First-principles data

According to r2SCAN+rVV10, Y-doped ferroelectric orthorhombic HfO₂ (Pca2_1, 12.5% of cation sites) with charge-compensating vacancies on 3.12% of the O sites and the dopants successively filling adjacent cation planes perpendicular to the a axis (stress-free Hf₂₈Y₄O₆₂ cell, monodomain, 1 = long axis, 3 = polarization direction with fluorite as the nonpolar reference) (remark: not checked against measurements) has an elastic constant C11 of 376 GPa, an elastic constant C22 of 395 GPa, an elastic constant C33 of 388 GPa, an elastic constant C23 of 132 GPa, an elastic constant C13 of 122 GPa and an elastic constant C12 of 153 GPa.
According to r2SCAN+rVV10, a single Co adatom on the adsorbate-free Ti-terminated TiN(111) face (no reaction with the surface) (remark: this method missed its lab check; the slab's magnetism may be an artefact) has an energy gain on adsorption of an isolated atom, E(slab) + E(free atom) − E(adatom/slab) of 4.17 eV.
At the rev-vdW-DF2 level, the surface step CH₃CHC(ads) → CH₂CHC(ads) + H(ads) on CsCl-structured RuSi(110) with mixed Ru/Si termination (remark: this method missed its lab check) shows an energy barrier for the surface reaction from the adsorbed initial state of 1.42 eV.
According to HSE06, Sr-doped ferroelectric HfO₂ (Pca21, 6.25% cation substitution, 3.12% of O sites vacant for charge compensation) with dopants filling adjacent (001) cation planes one after another (unstrained Hf₃₀Sr₂O₆₂ supercell) has a ⟨ε^S⟩, static relative permittivity of 22.1, an ε_a at fixed strain (static, long axis) of 19.7, a low-frequency dielectric constant along [010], clamped cell of 22.6 and an ε_33^S (static, polar axis c) of 24.2.
According to rev-vdW-DF2, subsurface interstitial S under the Ru(0001) surface (1.7 S atoms/nm², most stable site 2.15 to 4.3 Å deep) (remark: this method missed its lab check on pure metals; metastable, as a structure with a displaced host atom lies lower) has a sulfur absorption energy from H₂S gas with release of H₂ gas (positive = endothermic) of 4.07 eV and an E − E(S on surface) of 6.74 eV.
According to r2SCAN+rVV10, atomic H adsorbed on α-cristobalite SiO2(101) with 4.9 Si-CH3 per nm² (coverage 0.61 per nm²) (remark: at best metastable, as a reacted form is lower in r2SCAN+rVV10) has a Bader net charge on the adsorbed molecule or its fragments of 0.01 e, an adsorbate-induced shift of the vacuum level of 0.02 eV and an adsorbate spin magnetic moment from Hirshfeld partitioning (absolute value) of 0.83 Bohr magnetons.
According to r2SCAN+rVV10, a (100) slab in vacuum with 2 cation layers cleaved from bulk θ-Al₂O₃ (space group C2/m) (indexing cell: 11.8 × 2.9 × 5.6 Å, adsorbates: none) (remark: not checked against measurements) has a mean effective coordination number CN_eff for cation plane 1 from the top surface and its counterpart from the bottom surface of 4.5.
At the transition-state theory on rev-vdW-DF2//r2SCAN+rVV10 level, the etch step (*Si)SiCl3 + HCl(g) → *SiH + SiCl4(g) (HCl breaking the last Si-Si back bond; once the site has reacted with 2 HCl) on (2×1)-reconstructed Si(100) carrying one Cl on every dimer atom (lateral cell area of 1.18 nm²) (remark: r2SCAN+rVV10 missed its lab check on barriers; a higher saddle may lie on the way; a lower path may exist; includes the strain of a crowded layer; other bonds change too) shows a log10 of the rate of passing over the activation barrier in s⁻¹ per available site, gas reactant at 1 Torr, 25 °C of -20.7, a log10 of the rate of passing over the activation barrier in s⁻¹ per available site, gas reactant at 1 Torr, 250 °C of -10.6, a log10 of the rate of passing over the activation barrier in s⁻¹ per available site, gas reactant at 1 Torr, 600 °C of -5.1 and a log10 of the first-order rate constant in s⁻¹ for reaction of the adsorbed reactant at 25 °C of -14.4.
According to r2SCAN, V_In–2H complex near the interface of a-HfO₂ on a-In₃GaZn₂O₈ (3.2 angstroms inside the In₃GaZn₂O₈ (amorphous) from interface 1) (remark: one site in one model; one charge is only metastable; the glass itself may hold the carrier; the same calculation in HSE06 missed its lab check) has a thermodynamic transition level ε(0/-1) relative to the valence band maximum of amorphous In₃GaZn₂O₈ of -0.06 eV.
At the PBE0-D3(BJ)//ωB97X-D3(BJ) level, gaseous ReO(NH2) (name: amidooxorhenium) shows a quintet–triplet electronic energy gap (E_Q − E_T) of 0.33 eV.
According to ωB97M-V/SMD//B3LYP-D4, aqueous Si-N bond scission in Si(NH₂)₃-NHSiF₃ (a cluster representing silicon nitride) by HF in the presence of H₃O⁺ (extra explicit H2O: 3, etchant: 1 mol/L, preassociated, mechanism: associative) (remark: this method missed its lab check) has a ΔG of the reactant complex vs. separated reactants (25 °C) of -20.8 kJ/mol, a relative Gibbs energy of TS1 (Si-O bond forming and H transfer, 25 °C, separated reactants taken as zero) of -4.7 kJ/mol, a relative free energy ΔG of the adduct IM1 at 25 °C (separated reactants taken as zero) of -34.0 kJ/mol, a ΔG of the second intermediate vs. separated reactants (adduct, 25 °C) of -82.0 kJ/mol, a free energy of the H-transfer transition state TS3 relative to the isolated reactants at 25 °C of -72.6 kJ/mol and a Gibbs free energy change for forming the third intermediate (adduct) from the isolated reactants at 25 °C of -77.3 kJ/mol.
According to RPBE on rescaled r2SCAN geometries, ruthenium aluminide in Pm3̄m (remark: not checked against measurements) has an area-normalised bulk conductance in the ballistic limit ([110] direction, 300 K) of 1.33 ×10¹⁵ S/m².